Computed values

formula & symmetry & theory & magnetic moment per atom [Bohr magnetons per atom] \\
\hline
Ga3IrS3 & Cm & r2SCAN+rVV10 & 0.0 \\